Computed values

Task: estimate the PBEsol result for NbNa2NO6 [R32, #155].
Answer: volume per atom 14.3 Å³ per atom